First-principles data

PET-OMAD-S (machine-learned potential) run on Al₂Nb₂Ti (#127), neutral hydrogen at an interstitial site (Hᵢ), 30-atom cell, μ_i = μ_i(pure element) finished: formation energy = -1.00 eV